DFT results

Calculations on Na2LiWO3Br3 in R3 with HSE06 (remark: doubtful) yield a hole eff. mass (directional harmonic avg.) of 0.920 m0. With PBEsol, we obtain for GaAlO₃ in No. 15 a hole eff. mass (directional harmonic avg.) of 1.997 m0. Calculations on Cu₂CsP in No. 141 (at p = 0.5 GPa) with AK13 (remark: doubtful) yield a hole eff. mass (directional harmonic avg.) of 1.248 m0. Calculations on CuCsC₂ in No. 123 (lattice parameters set to RbCuC₂ values) with PBEsol (remark: doubtful) yield a hole eff. mass (directional harmonic avg.) of 0.645 m0.